DFT results

With TASK, we obtain for ordered Zn0.5Hg0.5S0.5Se0.5 (P3m1, #156) ((10-10) biaxial strain, ε = -1.5%) an electron effective mass of 0.13 electron masses.